A neutral H interstitial defect in vanadium(III) fluoride (VF$_3$) (Pm$\bar{3}$m, no. 221) (periodic cell with 32 atoms) was studied in DFT-PBEsol, where its density of states within about 0.4 eV of the Fermi level equals 0.571 states/eV per atom, its spin polarisation near the Fermi level equals 99.97 %, its net spin moment of the cell equals 15 μB and its largest spin moment on one atom equals 1.608 μB.